Simulation summary

cubic Ta (Im-3m, no. 229), P_i migration, exposed to P2 at 1 bar, extrapolated from infinite dilution, ignoring compound formation by PBEsol + harmonic transition-state theory on rescaled r²SCAN geometries and vibrations (remark: not checked against measurements; beyond the dilute limit, so only a formal value) -> common logarithm of the permeability coefficient in atoms per metre per second at 100 °C 13.1, common logarithm of the permeability coefficient in atoms per metre per second at 400 °C 15.3, common logarithm of the permeability coefficient in atoms per metre per second at 800 °C 16.4
Hf0.5Zr0.5O2:Zn (Pca2₁, 3.12% cation-site substitution, 1.56% of O sites vacant for charge balance), on a (001) polar-phase template at 0% epitaxial strain, in its own energetically favored orientation, one Zr16Hf15ZnO63 quasirandom configuration by r²SCAN+rVV10 (remark: not checked against measurements) -> energy referenced to the polar Pca21 film 0.0 meV per formula unit
atomic H adsorbed on Ni/Si-terminated NiSi(111) precovered with 6.0 I per nm², 1.16 nm² cell by rev-vdW-DF2 (remark: this method missed its lab check on clean surfaces) -> reaction energy of formation from gaseous H2 -0.22 eV, shift in adsorption energy vs. the clean surface (positive if weaker) 0.38 eV
trigonal CTa2 (P-3m1, no. 164), vanadium diffusion by exchange with a vacancy, substituting for Ta, as a complex with a vacant Ta site by PBEsol on r²SCAN geometries (remark: not checked against measurements) -> Eb(solute–vacancy), with Eb > 0 for attraction 0.09 eV
wurtzite BeO, Ti_i migration, path: the lowest for long-range travel within one plane, charge +2 by GGA-PBEsol (remark: the supercell may bias an open shell's anisotropy; not checked against measurements) -> lowest principal value of the migration dipole tensor, P_saddle − ⟨P_ground⟩ with the ground state averaged over its orientations (positive when it dilates the lattice) -6.6 eV, middle principal value of the elastic dipole difference between the transition state and the orientational average of the ground state, positive for expansion -0.4 eV, largest eigenvalue of ΔPij = Pij(saddle) − ⟨Pij(ground state)⟩ averaged over orientations (positive for lattice expansion) 6.0 eV
surface-hydroxylated m-ZrO2(-111) (4.5 OH_br/nm²), O atom (bonded to P, and to Zr of the surface) of intact adsorbed BuPO3H2, adsorbate coverage of 0.75 per nm² by HSE06 ΔSCF on r²SCAN+rVV10 geometries (remark: not checked against measurements; at best metastable, as a reacted form is lower) -> core-level O 1s binding-energy shift (relative to O bonded to P in gaseous BuPO3H2) -0.73 eV
Cl solute at the hcp Ru (21-31) twin boundary, occupying Ru lattice sites, 1.07 solutes per nm² by r²SCAN + Landauer transport (remark: this method missed its lab check on pure metals' clean boundaries; may not be converged) -> additional specific resistance due to the solute 0.049 fΩ m², ASR (area-specific resistance) 0.816 fΩ m², mean electron reflection probability 55.3 %, specific Landauer conductance (per unit area) 0.6778 ×10¹⁵ S/m²
F-doped Σ9 (114)[1-10] symmetric tilt grain boundary in fcc Rh, occupying Rh lattice sites, 0.82 solutes per nm² by LAK + Landauer transport (remark: the same calculation in r2SCAN missed its lab check on pure metals' clean boundaries; may not be converged) -> additional specific resistance due to the solute 0.012 fΩ m², ASR (area-specific resistance) 0.411 fΩ m², mean electron reflection probability 49.6 %, specific Landauer conductance (per unit area) 1.207 ×10¹⁵ S/m²
cubic S3SeZn4 (P-43m, no. 215), P_Se, chemically ordered alloy by DD-RSH-CAM (remark: a charge may not be stable; a further charge may be stable; this method missed its lab check) -> most positive stable charge 3 e
antipolar Pbca phase of ZrO2 with Ba and Ta substituted on 3.12% and 6.25% of the cation sites, respectively, fully relaxed, single Zr29Ta2BaO64 SQS by HSE06 on r²SCAN+rVV10 geometries (remark: not checked against measurements) -> ΔE relative to the polar Pca2_1 phase -7.8 meV per formula unit
gas-phase dissociative ionization e⁻ + Sn(tBu)(NMe2)3 → Sn(tBu)(NMe2)2 + NMe2⁺ (rearranged) + 2 e⁻ by r²SCAN-D4//ωB97X-D3(BJ) (remark: not checked against measurements) -> thermochemical threshold at 0 K 8.01 eV
α-AlF3(01-12) + 1 AlF3, ligand transfer F* + GeCl4 → Cl* + GeFCl3, which hands Cl to the added Al atom (originally bonded to 5 F), 1.92 nm² surface cell by ωB97M-V//r²SCAN+rVV10 (remark: not checked against measurements; the product has a lower form) -> ΔE_rxn (separated reactants → separated products) 0.76 eV, energy to desorb the gaseous product 0.54 eV